Computed values

[r2SCAN meta-GGA] LiCu2CrF7 (C2/c): max. atomic spin moment m_s = 2.890 μ_B